Simulation summary

BaSr4N2S2 [C2/m] by HSE -> ΔE_f -1.22 eV per atom
tetragonal ClFr2I4NbSe [I4mm, no. 107] by r²SCAN -> ΔE_f -1.37 eV per atom
monoclinic CaO4Rb2Sn [P2/m, no. 10] by GGA-PBEsol -> ΔE_f -1.95 eV per atom
orthorhombic Al4AsN2Sb [Pmm2, no. 25] by r²SCAN -> ΔE_f -0.54 eV per atom
cubic Ca2HgPb [Fm-3m, no. 225] by r2SCAN-L -> ΔE_f -0.61 eV per atom
tetragonal Co4NbV3 [I4/mmm, no. 139] by HSE -> ΔE_f 0.27 eV per atom
alpha-As2Te3 [C2/m] by mBEEF (remark: doubtful: it includes the strain energy of another functional's geometry) -> ΔE_f 0.01 eV per atom [measured: formation enthalpy -9 kcal/mol (298 K)]
La3YO8 [Cm] by HSE -> ΔE_f -2.94 eV per atom
trigonal CGe3Si2 [P3m1, no. 156] by SG4 -> ΔE_f 0.34 eV per atom
orthorhombic BaPt2Y [Amm2, no. 38] by HSE (remark: doubtful: it includes the strain energy of another functional's geometry) -> ΔE_f -0.96 eV per atom
Ge3Si3C2 [R3m] by LDA -> ΔE_f 0.46 eV per atom
rhombohedral Ge3Sb2Se2Te4 [R3m, no. 160] by LDA+SOC (remark: doubtful: it includes the strain energy of another functional's geometry) -> ΔE_f -0.09 eV per atom
tetragonal Ag2RhZr [I4/mmm, no. 139] by BEEF-vdW -> ΔE_f -0.30 eV per atom
hexagonal LaN [P6_3/mmc, no. 194] by RPA@r2SCAN -> ΔE_f -1.03 eV per atom [measured: LaN (Fm-3m): formation enthalpy -303 kJ/mol (298 K)]
cubic AuCa2O6Y [Fm-3m, no. 225] by HSE (remark: doubtful: it includes the strain energy of another functional's geometry) -> ΔE_f -1.95 eV per atom
CaAg2In [P4/mmm] by MS2 -> ΔE_f -0.18 eV per atom